PBEsol predicts that the band of the antisymmetric deformation of CH3 bonded to N (12 modes per cell) at the reacting site after the step S-H* + Hf(NMe2)4 → S-Hf(NMe2)3* + HNMe2 on Ge(100)-2×1 saturated with one SH and one H per dimer (SH groups aligned on one side of the row) (lateral cell size 1.3 nm²) (remark: not checked against measurements; the product may have lower forms; rough, from few k-points) has an in-plane IR intensity per cell (x + y) of 99 km/mol. DD-r2SCAN + one-dimensional multiphonon theory with HSE06 coupling predicts that La-site Cr in hexagonal lanthanum(III) oxide (P3̄m1) (total magnetization (μB): 3 for q = 0, 4 for q = -1) (remark: one vibration describes it poorly; the host also self-traps holes; from an extrapolated curve; other routes probably dominate; such values missed their lab check badly, and real capture can be far faster) has a σp (direct multiphonon, 300 K, q = -1) of 2.8e-24 cm². G0W0@ωB97X-D3(BJ)//ωB97X-D3(BJ) predicts that gaseous CHFI2 (name: fluorodiiodomethane) has an ionization energy of occupied level 7, counted from the highest, degenerate levels grouped of 16.9 eV and an ionization energy of occupied level 8, counted from the highest, degenerate levels grouped of 18.4 eV. rev-vdW-DF2//r2SCAN+rVV10 gives the reaction Al-O-H* + LaCp3 → Al-O-La(C5H5)2* + CpH (next cycle's ligand exchange; following O-H* + AlMe3 → O-AlMe2* + CH4 and then O-AlMe2* + H2O → O-AlMe(OH)* + CH4 and then O-AlMe(OH)* + H2O → O-Al(OH)2* + CH4; the grafted Al is bonded to one O and one OH of the surface) on α-cristobalite SiO2(101) with 4.9 single silanols per nm² (1.63 nm² cell) (remark: not checked against measurements; the reference surface relaxed to a lower form; the starting fragment isn't quite the equation's) an energy change on reactant adsorption (adsorbed minus separated) of -1.41 eV, an E(separated products) − E(separated reactants) of -0.78 eV, a reaction energy from isolated reactants to adsorbed products (before desorption) of -1.60 eV and a desorption energy of the gas-phase product of 0.82 eV.